Simulation summary

gallium mononitride (GaN), Si<sub>N</sub>, neutral, 1 unpaired electron
functional: r²SCAN
distance of the silicon atom from its nominal lattice position: 0.05 angstrom